Calculations on an O atom (bonded to 1 In and 3 Zn; 3.89 Å from the defect) at interstitial H (charge -1; as a hydroxyl; nearest metals Zn at 2.5 Å, Zn at 2.5 Å, Ga at 2.7 Å, In at 2.9 Å and Ga at 3.0 Å) in amorphous InGaZnO4 with r²SCAN (remark: such values missed their lab check; a learned potential made the glass; it may ionize in a larger cell; metals trap two of the electrons, and in HSE06 such forms are almost never as stable as charge +1) yield a ¹⁷O QCC (C_Q) of -2.29 MHz and an asymmetry parameter η of the electric field gradient tensor of 0.83.

Calculations on the Cuᵢ defect in α-quartz SiO₂ (No. 154) (charge +2, spin 1/2, about C1 symmetry, nucleus: Si with 4 O at 1.57 to 1.69 Å, 2.76 Å from the atom with the most spin, the higher in isotropic coupling's size of 2 such) with r2SCAN on HSE06 geometries yield a site spin magnetisation (Voronoi-cell integration) of -0.001 electrons.